Computed values

Formula; Case; Method; Adsorption energy per adsorbate averaged over the adlayer, 0.9 per square nanometre, negative if bound [eV]; Adsorption energy per adsorbate averaged over the adlayer, 1.7 per square nanometre, negative if bound [eV]; Adsorption energy per adsorbate averaged over the adlayer, 2.6 per square nanometre, negative if bound [eV]; Adsorption energy per adsorbate averaged over the adlayer, 3.4 per square nanometre, negative if bound [eV]; Adsorption energy per adsorbate averaged over the adlayer, 4.3 per square nanometre, negative if bound [eV]; Adsorption energy per adsorbate averaged over the adlayer, 5.2 per square nanometre, negative if bound [eV]
C2H4-covered Rh(100); 1.16 nm² cell; r2SCAN+rVV10//rev-vdW-DF2; -1.67; -1.66; -1.65; -1.64; -1.61; -1.56